Computed values

With PBEsol, we obtain for a neutral S vacancy (site 1 of 4) in CdZn<sub>3</sub>S<sub>4</sub> (cadmium zinc sulfide) (No. 156) (32-atom supercell, elemental reference states) a defect formation energy of 3.8 eV.
Calculations on the (100) surface plane of Mg<sub>3</sub>ZnO<sub>4</sub> (magnesium zinc oxide) (No. 139) (6.4 Å thick film) with HSE06@PBE yield an ionization energy of 6.2 eV.
With HSE06@PBE, we obtain for the neutral Pb self-interstitial in barium hexafluoroplumbate (No. 166) (biaxially strained by +1.6% in the (0001) plane, cell of 24 atoms) a calculated widest gap near the Fermi level of 4.006 eV and a calculated gap between filled and empty levels of 4.006 eV.
With PBE+D3(BJ), we obtain for the (0001) surface plane of trigonal tellurium (17.9 Å thick film) (remark: doubtful) an ionization energy of 5.2 eV. In experiments on Te (P3121), the ionisation energy is 4.9 eV (photoemission threshold).
With PBEsol, we obtain for Hg substituting for In in InCu3O2 (R-3m) (1 in 4) a lattice constant a of 5.698 Å, a lattice constant c of 9.946 Å, a mean distance from the doped site to its 2 nearest neighbours of 2.805 Å and a change in volume per atom of 0.556 %.
Calculations on the (11-20) surface plane of N-phase sodium niobate (8.2 Å thick film) with PBE0@PBE yield an ionization energy of 8.7 eV.
Calculations on a neutral I vacancy in GeBrI (No. 156) (27-site supercell) with LDA (remark: doubtful) yield a net spin moment of the cell of 0.253 μB and a largest spin moment on one atom of 0.014 μB.
With r2SCAN, we obtain for the (11-20) surface plane of Pb<sub>4</sub>CdSTe<sub>4</sub> (No. 160) (4.4 Å thick film) an electron affinity of 3.5 eV.
Calculations on the (010) surface plane of K<sub>3</sub>Na<sub>2</sub>Cl<sub>5</sub> (potassium sodium chloride) (No. 71) (12.1 Å thick film) with HSE06@PBE yield an ionization energy of 7.3 eV.
Calculations on the (11-20) surface of GaAl3P3As (R3m) (7.8 Å film) with PBEsol (remark: doubtful: it includes the strain energy of another functional's geometry) yield a surface energy of 0.9 J/m2.
Calculations on the (010) surface plane of silver copper sulfide (No. 63) (13.4 Å thick film) with LAK yield an ionization energy of 4.9 eV.
With PBE, we obtain for H substituting for O (site 2 of 4) in YTaO4 (P21) (1 in 16) a substitution energy of 5.0 eV.
With PBE, we obtain for SnGe2Si11C2 (Cm) a calculated band gap of 0.0 eV.
With r2SCAN, we obtain for the Ru-Cu-Al compound RuCu<sub>2</sub>Al<sub>6</sub> (No. 164) a density of states within about 0.4 eV of the Fermi level of 0.361 states/eV per atom.
Calculations on the (100) surface of SiWO4 (Cmmm) (12.7 Å film) with r2SCAN yield a surface energy of 1.4 J/m2.
With PET-OMat-S (machine-learned potential), we obtain for Al<sub>2</sub>SbAs (No. 115) a highest zone-centre vibration of the computed cell of 357.0 cm⁻¹ and an energy of mixing from AlAs and AlSb in the F-43m structure of 29.85 meV/atom.